First-principles data

| formula | system | method | remark | C_Q(¹⁷O) [MHz] |
|---|---|---|---|---|
| a-InGaZnO₄ (low density, 5.53 g/cc) | O atom (bonded to 1 Ga and 2 Zn; 2.91 Å from the defect) at an O vacancy holding two H (charge 0; as two H on metals; the missing O was bonded to 2 In and 1 Zn; nearest metals In at 2.0 Å, Zn at 2.1 Å, In at 2.1 Å, Zn at 3.6 Å and Zn at 3.6 Å) | LAK on r2SCAN geometries | such values missed their lab check; a learned potential made the glass | 4.71 |